Simulation summary

Formula & Symmetry & Method & Average QTAIM atomic volume of Y [Å3] & Average QTAIM atomic volume of Pd [Å3] & Average QTAIM atomic volume of Pt [Å3] & Average QTAIM atomic volume of In [Å3] \\
\hline
Y$_2$PdPt$_3$In$_2$ & P3m1, #156 & r2SCAN & 14.8 & 21.1 & 24.5 & 18.7 \\